Computed values

DFT (r2SCAN) predicts that TaNiP in Pnma has a shear modulus of 105 GPa and a Young's modulus of 276 GPa.
DFT (PBE) predicts that Rh2Ga in I4/mmm has a volume of 14.1 Å³/atom.
DFT (r2SCAN) gives AlMoF6 in Fm-3m a magnetic moment of 0.00 μB/atom.
Experiment gives Mn3Si (cubic, Fm-3m) a density of 6.6 g/cm³. DFT (PBE) predicts that Mn3Si (trimanganese silicide) in Pm-3n (spin-restricted) has a density of 7.34 g/cm³, a cohesive energy of 4.28 eV/atom and a states at Fermi level of 1.82 per eV per atom.